With binary-encounter-Bethe (BEB) theory on G0W0 levels//ωB97X-D3(BJ), we obtain for gaseous Rh(EtCp)(CO)2 (name: dicarbonyl(ethylcyclopentadienyl)rhodium) (remark: not checked against measurements) a total electron impact ionisation cross-section at 8 eV of 0.122 Å², a total electron impact ionisation cross-section at 10 eV of 0.889 Å², a total electron impact ionisation cross-section at 12 eV of 2.27 Å², a total electron impact ionisation cross-section at 15 eV of 4.99 Å², a total electron impact ionisation cross-section at 20 eV of 11.1 Å² and a total electron impact ionisation cross-section at 30 eV of 20.3 Å².

Calculations on gaseous Al(iPr) (name: isopropylaluminium) with binary-encounter-Bethe (BEB) theory on G0W0 levels//ωB97X-D3(BJ) (remark: not checked against measurements) yield a total electron impact ionisation cross-section at 8 eV of 0.154 Å², a total electron impact ionisation cross-section at 10 eV of 0.879 Å², a total electron impact ionisation cross-section at 12 eV of 1.63 Å², a total electron impact ionisation cross-section at 15 eV of 3.36 Å², a total electron impact ionisation cross-section at 20 eV of 6.46 Å² and a total electron impact ionisation cross-section at 30 eV of 10.4 Å².

With binary-encounter-Bethe (BEB) theory on G0W0 levels//ωB97X-D3(BJ), we obtain for gaseous W(CO)2(PH3) (name: dicarbonyl(phosphine)tungsten) (remark: not checked against measurements) a total electron impact ionisation cross-section at 8 eV of 0.522 Å², a total electron impact ionisation cross-section at 10 eV of 1.96 Å², a total electron impact ionisation cross-section at 12 eV of 3.25 Å², a total electron impact ionisation cross-section at 15 eV of 5.48 Å², a total electron impact ionisation cross-section at 20 eV of 9.66 Å² and a total electron impact ionisation cross-section at 30 eV of 15.0 Å².

With binary-encounter-Bethe (BEB) theory on G0W0 levels//ωB97X-D3(BJ), we obtain for gaseous IrCp(CO)(NH3) (name: ammine(carbonyl)(cyclopentadienyl)iridium) (remark: not checked against measurements) a total electron impact ionisation cross-section at 8 eV of 0.851 Å², a total electron impact ionisation cross-section at 10 eV of 2.50 Å², a total electron impact ionisation cross-section at 12 eV of 4.48 Å², a total electron impact ionisation cross-section at 15 eV of 7.61 Å², a total electron impact ionisation cross-section at 20 eV of 13.2 Å² and a total electron impact ionisation cross-section at 30 eV of 20.9 Å².

With binary-encounter-Bethe (BEB) theory on G0W0 levels//ωB97X-D3(BJ), we obtain for gaseous Pt(MeCp) (name: (methylcyclopentadienyl)platinum) (remark: not checked against measurements) a total electron impact ionisation cross-section at 8 eV of 0.261 Å², a total electron impact ionisation cross-section at 10 eV of 1.87 Å², a total electron impact ionisation cross-section at 12 eV of 3.79 Å², a total electron impact ionisation cross-section at 15 eV of 6.98 Å², a total electron impact ionisation cross-section at 20 eV of 12.2 Å² and a total electron impact ionisation cross-section at 30 eV of 19.2 Å².

Calculations on gaseous AlMe2(iPr-amd) (name: (N,N'-diisopropylacetamidinato)dimethylaluminium) with binary-encounter-Bethe (BEB) theory on Hartree-Fock orbitals with an ωB97M-V threshold (remark: not checked against measurements) yield a total electron impact ionisation cross-section at 8 eV of 0.0335 Å², a total electron impact ionisation cross-section at 10 eV of 0.448 Å², a total electron impact ionisation cross-section at 12 eV of 1.24 Å², a total electron impact ionisation cross-section at 15 eV of 3.73 Å², a total electron impact ionisation cross-section at 20 eV of 10.8 Å² and a total electron impact ionisation cross-section at 30 eV of 21.5 Å².

Calculations on gaseous Ni(EtCp)2 (name: bis(ethylcyclopentadienyl)nickel) with binary-encounter-Bethe (BEB) theory on G0W0 levels//ωB97X-D3(BJ) (remark: not checked against measurements) yield a total electron impact ionisation cross-section at 8 eV of 0.248 Å², a total electron impact ionisation cross-section at 10 eV of 1.33 Å², a total electron impact ionisation cross-section at 12 eV of 2.83 Å², a total electron impact ionisation cross-section at 15 eV of 6.93 Å², a total electron impact ionisation cross-section at 20 eV of 15.0 Å² and a total electron impact ionisation cross-section at 30 eV of 27.1 Å².

Calculations on gaseous Ru(CO)(PMe3) (name: carbonyl(trimethylphosphine)ruthenium) with binary-encounter-Bethe (BEB) theory on G0W0 levels//ωB97X-D3(BJ) (remark: not checked against measurements; a ground state's spin is unsure) yield a total electron impact ionisation cross-section at 8 eV of 1.14 Å², a total electron impact ionisation cross-section at 10 eV of 2.79 Å², a total electron impact ionisation cross-section at 12 eV of 4.42 Å², a total electron impact ionisation cross-section at 15 eV of 7.32 Å², a total electron impact ionisation cross-section at 20 eV of 12.9 Å² and a total electron impact ionisation cross-section at 30 eV of 20.2 Å².

With binary-encounter-Bethe (BEB) theory on G0W0 levels//ωB97X-D3(BJ), we obtain for gaseous Rh(iPr-amd) (name: (N,N'-diisopropylacetamidinato)rhodium) (remark: not checked against measurements; a ground state's spin is unsure; spin-contaminated) a total electron impact ionisation cross-section at 8 eV of 0.983 Å², a total electron impact ionisation cross-section at 10 eV of 2.77 Å², a total electron impact ionisation cross-section at 12 eV of 4.70 Å², a total electron impact ionisation cross-section at 15 eV of 8.85 Å², a total electron impact ionisation cross-section at 20 eV of 16.8 Å² and a total electron impact ionisation cross-section at 30 eV of 27.7 Å².

Calculations on gaseous ReO(NMe2) (name: (dimethylamido)oxorhenium) with binary-encounter-Bethe (BEB) theory on G0W0 levels//ωB97X-D3(BJ) (remark: not checked against measurements) yield a total electron impact ionisation cross-section at 8 eV of 0.151 Å², a total electron impact ionisation cross-section at 10 eV of 0.883 Å², a total electron impact ionisation cross-section at 12 eV of 1.84 Å², a total electron impact ionisation cross-section at 15 eV of 3.60 Å², a total electron impact ionisation cross-section at 20 eV of 6.94 Å² and a total electron impact ionisation cross-section at 30 eV of 11.6 Å².

With binary-encounter-Bethe (BEB) theory on G0W0 levels//ωB97X-D3(BJ), we obtain for gaseous Zr(NH2)2(NMe2) (name: diamido(dimethylamido)zirconium) (remark: not checked against measurements) a total electron impact ionisation cross-section at 8 eV of 0.748 Å², a total electron impact ionisation cross-section at 10 eV of 1.69 Å², a total electron impact ionisation cross-section at 12 eV of 3.06 Å², a total electron impact ionisation cross-section at 15 eV of 5.43 Å², a total electron impact ionisation cross-section at 20 eV of 9.78 Å² and a total electron impact ionisation cross-section at 30 eV of 15.5 Å².

With binary-encounter-Bethe (BEB) theory on G0W0 levels//ωB97X-D3(BJ), we obtain for gaseous Ta(NEt2)3 (name: tris(diethylamido)tantalum) (remark: not checked against measurements) a total electron impact ionisation cross-section at 8 eV of 2.57 Å², a total electron impact ionisation cross-section at 10 eV of 4.59 Å², a total electron impact ionisation cross-section at 12 eV of 6.69 Å², a total electron impact ionisation cross-section at 15 eV of 12.1 Å², a total electron impact ionisation cross-section at 20 eV of 23.2 Å² and a total electron impact ionisation cross-section at 30 eV of 38.7 Å².